At the r²SCAN+rVV10 level, a single Al adatom on monolayer h-BN under 1.5% of biaxial tension shows a distance to the nearest B atom (at the easiest hop's saddle) of 2.99 Å, a height above the clean surface's outermost atom (at the easiest hop's saddle) of 2.89 Å, a Bader charge (at the easiest hop's saddle) of 0.07 e and a magnitude of its Hirshfeld spin moment (at the easiest hop's saddle) of 0.81 μB.